First-principles data

With ωB97M-V//ωB97X-D3(BJ), we obtain for the reactant complex of the gas-phase ligand exchange SiH2(CH3)(N(CH3)2) + BH3 → SiH3N(CH3)2 + BH2CH3 (singlet) (remark: not checked against measurements) a ΔH(298 K) relative to separated reactants of -138.4 kJ/mol.
Calculations on the WOCl4·HN(CH3)2 reactant complex preceding gas-phase protolysis to WO(N(CH3)2)Cl3 + HCl (S = 0) with PBE0-D3(BJ)//ωB97X-D3(BJ) (remark: not checked against measurements) yield a ΔH(298 K) relative to separated reactants of -99.7 kJ/mol.
With ωB97M-V//ωB97X-D3(BJ), we obtain for the product complex of the gas-phase abstraction Ni(tmeda)Cl2 + O → Ni(CH3N(CH3)CH2CHN(CH3)CH3)Cl2 + OH (triplet; tmeda: tetramethylethylenediamine) (remark: not checked against measurements) a ΔH(298 K) relative to separated reactants of -289.8 kJ/mol.
Calculations on the post-reaction complex of the ligand exchange WHCl4 + AlH3 → WH2Cl3 + AlH2Cl in the gas phase (spin doublet) with ωB97M-V//ωB97X-D3(BJ) (ωB97X-V for some structures) (remark: not checked against measurements; strong spin-orbit coupling is left out) yield a ΔH(298 K) relative to separated reactants of -234.5 kJ/mol.
Calculations on the reactant complex of the gas-phase ligand exchange Ir(Me-amd)(CO)2 + AlCl3 → IrCl(CO)2 + Al(Me-amd)Cl2 (singlet; Me-amd: N,N'-dimethylacetamidinate) with r2SCAN-D4//ωB97X-D3(BJ) (remark: not checked against measurements) yield a ΔH(298 K) relative to separated reactants of -149.8 kJ/mol.
Calculations on the entrance complex for the AlH(CH2)(CH3) + HBr abstraction channel of the gas-phase Br + AlH(CH3)2 reaction (spin doublet) with r2SCAN-D4//ωB97X-D3(BJ) (remark: not checked against measurements) yield a ΔH(298 K) relative to separated reactants of -154.1 kJ/mol.
Calculations on the entrance complex for the In(CH2)(CH3)2 + HBr abstraction channel of the gas-phase Br + In(CH3)3 reaction (spin doublet) with PW6B95-D3(BJ)//ωB97X-D3(BJ) (remark: not checked against measurements) yield a ΔH(298 K) relative to separated reactants of -132.1 kJ/mol.
Calculations on the reactant complex of the gas-phase abstraction Ir(MeCp)(chd) + F → Ir(cyclo[C(CH2)CHCHCHCH])(chd) + HF (doublet; chd: 1,3-cyclohexadiene) with r2SCAN-D4//ωB97X-D3(BJ) (remark: not checked against measurements) yield a ΔH(298 K) relative to separated reactants of -216.2 kJ/mol.
With PW6B95-D3(BJ)//ωB97X-D3(BJ), we obtain for the reactant complex of the gas-phase ligand exchange Ni(acac)2 + AlH(CH3)2 → NiH(acac) + Al(acac)(CH3)2 (triplet; acac: acetylacetonate) (remark: not checked against measurements; a ground state's spin is unsure) a ΔH(298 K) relative to separated reactants of -116.8 kJ/mol.
With r2SCAN-D4//ωB97X-D3(BJ), we obtain for the product complex of the gas-phase silylation Co(tmeda)Cl2 + SiH2Cl2 → Co(SiHCl2)(tmeda)Cl + HCl (quartet; tmeda: tetramethylethylenediamine) (remark: not checked against measurements) a ΔH(298 K) relative to separated reactants of 70.3 kJ/mol.
With PW6B95-D3(BJ)//ωB97X-D3(BJ), we obtain for the BBr3···CH3CH2OH precursor complex on the gas-phase protolysis pathway to BBr2OCH2CH3 + HBr (S = 0) (remark: not checked against measurements) a ΔH(298 K) relative to separated reactants of -56.0 kJ/mol.
With PW6B95-D3(BJ)//ωB97X-D3(BJ) (ωB97X-V for some structures), we obtain for the reactant complex of the gas-phase oxidative addition Ru(cymene) + HBr → RuH(cymene)Br (triplet; cymene: p-cymene) (remark: not checked against measurements) a ΔH(298 K) relative to separated reactants of -56.0 kJ/mol.